crystal; symmetry; case; functional; perpendicular strain ε⊥ along the (0001) normal [%]
CdI2-type MgI2; P-3m1; +1% biaxial strain in the (0001) plane; PBE+D3(BJ); -0.565
Pt3AlAgO8; No. 160; -2% biaxial strain in the (0001) plane; DFT-PBEsol; 2.263
beta-WSi2; -; -2.4% biaxial strain in the (0001) plane; DFT-PBE; 1.781
FeNi; No. 166; +1.6% biaxial strain in the (0001) plane; DFT-PBE; -0.861
SnNi3PbS2; No. 166; +2.4% biaxial strain in the (0001) plane; DFT-PBE; -2.444
MgS; P63mc; -1% biaxial strain in the (0001) plane; DFT-PBEsol; 0.871
Os; No. 194; +2.25% biaxial strain in the (0001) plane; DFT-PBEsol; -1.282
Mo4S3Se5; No. 156; +1.6% biaxial strain in the (0001) plane; PBE+D3(BJ); -0.611
Ti4HfSe10; No. 164; +1.6% biaxial strain in the (0001) plane; PBE+D3(BJ); -0.789
NiCo4Fe; No. 156; +0.5% biaxial strain in the (0001) plane; DFT-PBEsol; -0.254
rhombohedral CsGeCl3; -; +0.75% biaxial strain in the (0001) plane; DFT-PBE; -0.725
WNbS2Se2; No. 156; -1.6% biaxial strain in the (0001) plane; PBE+D3(BJ); 0.449
Ni2Co4FeMn; No. 156; -1% biaxial strain in the (0001) plane; DFT-PBEsol; 0.557
Co2NiSi6; P-3m1; -2.4% biaxial strain in the (0001) plane; DFT-PBEsol; 2.104
AlInN2; No. 156; -1% biaxial strain in the (0001) plane; DFT-PBE; 0.536
SnPb2ZnO5; No. 156; -0.8% biaxial strain in the (0001) plane; rev-vdW-DF2; 0.939